First-principles data

Si3Ge (P-4m2) with Sb on 0.694% of the Si sites (2.5×10²⁰ cm⁻³) (ordered alloy, periodic array of neutral dopants, site beside 2 Si and 2 Ge, at the undoped r2SCAN lattice, a competing form, moved to the site beside 4 Si, site symmetry -42m) was studied in DFT-r2SCAN (remark: not checked against measurements), where its energy relative to the preferred form with site symmetry mm2 equals 0.08 eV, its average Sb nearest-neighbor distance equals 2.568 angstrom and its off-centre displacement of antimony equals 0.00 angstrom.